Simulation summary

BaY2MgO5 [Pnma] (temperature: 300) was studied in DFT-r2SCAN, where its κL,c(300 K) from DFT (r2SCAN) + phonon BTE equals 3.91 W/m·K.